DFT results

Compound  System  Method  Remark  Result
bare α-Al2O3(0001)  ordered monolayer of the carboxylic acid C12H24O3 (R-COOH → RCOO* + H*, R = 11-hydroxyundecyl, H* on a surface anion), 2.56 molecules per nm², 1 per cell  BEEF-vdW on rev-vdW-DF2 geometries  this kind of calculation missed its lab check; such changes were mostly too negative  coating-induced vacuum level shift without band bending -1.80 eV
pristine (100) facet of Cu  ordered monolayer of the sulfonic acid C18H38O3S (R-SO3H → RSO3* + ½ H2, R = octadecyl), molecules packed at 4.51 per nm², 2 to a cell  BEEF-vdW on rev-vdW-DF2 geometries  this kind of calculation missed its lab check; such changes were mostly too negative  work function shift ΔΦ on coating -0.98 eV
pristine (110) facet of Mo  ordered monolayer of the phosphonic acid C6H7O3P (R-PO(OH)2 → RPO3H* + ½ H2, R = phenyl), molecules packed at 3.58 per nm², 1 to a cell  r2SCAN+rVV10 on rev-vdW-DF2 geometries  this kind of calculation missed its lab check; such changes were mostly too negative  work function shift ΔΦ on coating -2.00 eV
clean monoclinic HfO$_2$(-111)  ordered monolayer of the thiol C2H6S (R-SH → RS* + H*, R = ethyl, H* on a surface anion), molecules packed at 4.58 per nm², 2 to a cell  r2SCAN+rVV10 on rev-vdW-DF2 geometries  this kind of calculation missed its lab check; such changes were mostly too negative; protons moved, so the layer isn't quite the equation's product  coating-induced vacuum level shift without band bending -0.93 eV